DFT results

Q: What does transition-state theory with Eckart tunneling on PW6B95-D3(BJ)//ωB97X-D3(BJ) give for the MoO2Br2 + SiH3N(CH3)2 → MoO2(N(CH3)2)Br + SiH3Br metathesis in the gas phase (remark: not checked against measurements)?
A: The log₁₀[k∞(100 °C)/(cm³ molec⁻¹ s⁻¹)] is -20.1, the log₁₀[k∞(200 °C)/(cm³ molec⁻¹ s⁻¹)] is -19.3, the log₁₀[k∞(300 °C)/(cm³ molec⁻¹ s⁻¹)] is -18.7 and the log₁₀[k∞(400 °C)/(cm³ molec⁻¹ s⁻¹)] is -18.3.

Q: What does optB88-vdW on rev-vdW-DF2 geometries give for an ordered monolayer of the carboxylic acid C7H6O2 (R-COOH → RCOO* + H*, R = phenyl, H* on a surface anion) on clean α-Al2O3(0001) surface (5.11 molecules/nm², 2 per cell) (remark: this kind of calculation missed its lab check; such changes were mostly too negative)?
A: The work function change upon coating (vacuum level shift, no band bending) is -1.73 eV.

Task: estimate the r²SCAN+rVV10 result for a free-standing (101) film of 6 cation layers cut from tetragonal (P42/nmc) Hf0.5Zr0.5O2 (indexed on a 3.6 × 3.6 × 5.2 Å cell, Hf and Zr in alternate planes, bare, doped with 2 N for O and 1 O vacancy per 45 Å² cell, dopants in the outermost cation layer) (remark: this method missed its lab check; the doped film is only metastable; the doped film is only metastable with the dopants in the middle).
Answer: segregation energy E_seg relative to the slab center (negative = favorable) -0.340 eV per N

Q: What does r²SCAN give for interstitial O in a heterostructure of amorphous ZrO2 between TiN(001) electrodes (interface 1, 3.2 Å on the electrode side, density per area 8.6×10¹³ cm⁻²) (remark: one site in one model; the oxide holds a little charge at the Fermi level; only its sign was checked against measurements)?
A: The ΔΦe, positive for increasing effective work function is -0.03 eV.

Q: What does r²SCAN on HSE06 geometries give for Fe_i in monoclinic HfO2 in P2_1/c, No. 14 (charge -1, spin 1/2, about C1 symmetry, nucleus: O with 4 Hf at 2.18 to 2.26 Å and 1 Fe at 2.20 Å, 2.2 Å from the atom with the most spin)?
A: The CQ(¹⁷O) is -1.18 MHz and the Voronoi spin population of the atom is 0.030 electrons.

Q: What does HSE06 give for a near-interface Sb_Si defect on a Si DB site (three N neighbors) in the SiO2/Si3N4 stack (distance from interface 1 into the amorphous Si3N4: 6.8 Å) (remark: one site in one model; the defect moves or rebonds away from this site; this method missed its lab check)?
A: The ε(0/-2) − E_VBM, a-Si3N4 is 2.78 eV.

Q: What does r²SCAN+rVV10 give for Pca21-phase HfO2 with Zr on 75% of cation sites, the Zr dopants taking adjacent cation planes normal to the polar phase's c axis in succession (no applied stress, Zr24Hf8O64 model cell, single-domain crystal, axis convention: 1 the longest axis, 3 parallel to P on the fluorite-referenced branch)?
A: The clamped-ion e33 is 0.65 C/m², the e33 (internal-strain contribution) is -2.23 C/m² and the clamped-ion elastic stiffness constant c33 is 431 GPa.

Task: estimate the r²SCAN result for an In atom (bonded to 5 O; to 6 O without the defect; 3.72 Å from the defect) at interstitial H (charge -1; as H on metal; nearest metals Ga at 1.6 Å, Ga at 2.9 Å, Ga at 3.1 Å, In at 3.2 Å and In at 3.2 Å) in amorphous In-Ga-Zn oxide (In:Ga:Zn = 1:4:1) (remark: such values missed their lab check, which had only other elements; a learned potential made the glass; usually not the lowest form at this charge; includes a lasting rearrangement of the glass).
Answer: C_Q(¹¹⁵In) 319 MHz and quadrupolar asymmetry parameter ηQ 0.26

Task: estimate the LDA result for lead-doped ZrO2 in the polar Pca2_1 phase, Pb on 3.12% of cation sites with compensating V_O on 1.56% of O sites (fully relaxed Zr31PbO63 supercell, one special quasi-random structure) (remark: not checked against measurements).
Answer: a 5.228 Å, b-axis length 5.012 Å and c 5.048 Å

Q: What does HSE06 on r²SCAN geometries give for an O atom (bonded to 2 In and 1 Ga; 3.63 Å from the defect) at an O vacancy holding one H (charge +1; as H on metal; the missing O was bonded to 2 In and 1 Ga; nearest metals Ga at 1.7 Å, In at 2.1 Å, In at 2.8 Å, Ga at 3.1 Å and Ga at 3.2 Å) in amorphous In-Ga mixed oxide with a molar In-to-Ga ratio of 1:1 (remark: such values missed their lab check; a learned potential made the glass)?
A: The nuclear quadrupole coupling constant C_Q of ¹⁷O is 6.13 MHz.

Task: estimate the ωB97M-V//ωB97X-D3(BJ) result for the gas-phase fragmentation of precursor ion HfCl(OH)2⁺ to product ion HfCl(OH)⁺ and neutral OH (remark: not checked against measurements).
Answer: dissociation energy at 0 K 5.76 eV

Q: What does r²SCAN give for Ti_Si at the coherent C54-TiSi2(001)/O-terminated SiO2(0001) (α-quartz) interface (substituting on the most open Si site, one antisite atom per 0.59 nm², matched at 1:1 surface cells, rotated by 0.1°, SiO2 strained by -2.9% and -3.4%, with a the shortest axis and c the longest) (remark: not checked against measurements; an idealized interface, with no sites tried inside the SiO2; the antisite atom relaxes over 1 Å off that site)?
A: The segregation energy relative to a substitutional site in bulk TiSi2 (negative = favorable segregation) is -1.05 eV.

Q: What does one-shot HSE06 on r²SCAN+rVV10 orbitals and geometries give for a free-standing (101) slab of polar orthorhombic (Pca21) ZrO2 with 8 cation layers (c-axis polarization, 2 H2O added to each side of the slab, in-plane cell area 37 Å²) (remark: this method missed its lab check; it may have no barrier to the lower form; sensitive to the arrangement of H; only metastable; the k-mesh can miss a band edge)?
A: The ionization energy from the bulk VBM at the positive polar surface is 5.72 eV and the bulk-based ionization potential (IP) of the negative polar face is 7.67 eV.

Task: estimate the transition-state theory on HSE06-D3(BJ)//r²SCAN+rVV10 result for MoOCl4 adsorbed on (101) surface of α-cristobalite SiO2 with 4.9 Si–H bonds per nm² (1.63 nm² periodic slab model) (remark: not checked against measurements).
Answer: Ea(molecular desorption, 250 °C) in the Arrhenius rate law 0.58 eV, log10(k_des/s⁻¹) for molecular desorption at 150 °C 9.8, log10(k_des/s⁻¹) for molecular desorption at 250 °C 11.1, log10(k_des/s⁻¹) for molecular desorption at 350 °C 12.0 and log10(k_des/s⁻¹) for molecular desorption at 450 °C 12.6

Task: estimate the rev-vdW-DF2 result for cyclo[C(CH2CH3)(SiH3)CHCHCHCH]* → cyclo[C(CH2CH3)(SiH2)CHCHCHCH]* + H* on the Si-terminated (111) surface of NiSi2 (remark: not checked against measurements).
Answer: reaction energy E_rxn, non-interacting separate adsorbates -0.75 eV

Q: What does r²SCAN give for Rh in Fm-3m, No. 225 (relaxed [100] tensile loading at a fixed hydrostatic pressure of 8 GPa, with the pressurized crystal as the stress and strain reference) (remark: run without spin, though a magnetic state lies lower at the highest stress)?
A: The lowest normal-mode frequency of a small supercell at tensile strain ε = 10% (centre-of-mass translations omitted, negative for an unstable mode) is 1.91 THz.